First-principles data

r2SCAN ΔSCF on r2SCAN+rVV10 geometries gives a surface Ti atom (bonded to 5 O, and to N of the adsorbate; 1.4 Å below the adsorbate-free surface's top heavy atom) beside intact adsorbed HfCp(NMe2)3 on hydroxylated (001) surface of anatase TiO2 with 4.7 terminal OH groups per nm² (surface concentration Γ = 0.78 nm⁻²) (remark: its lab check passed, but had no case like this; the real surface's full reconstruction is left out; at best metastable, as a reacted form is lower; less sure for a transition metal in a compound) an initial-state part of the Ti 2p3/2 shift (relative to the substrate's own line) of -0.22 eV.